Simulation summary

a-InGaZnO$_4$ (low density, 5.24 g/cc), 13 O atoms (those within 4 Å of the defect) at an O vacancy holding one H (charge +1; as H on metal; the missing O was bonded to 2 In and 1 Zn; nearest metals In at 2.0 Å, In at 2.1 Å, Zn at 2.2 Å, Zn at 3.1 Å and Ga at 3.2 Å)
functional: DFT (r2SCAN)
remark: not checked against measurements; a learned potential made the glass; without the cell's charged background, about 0.2 eV higher per unit of positive charge
initial-state contribution to the mean oxygen 1s binding-energy shift from the same atoms in the absence of the defect: 0.14 eV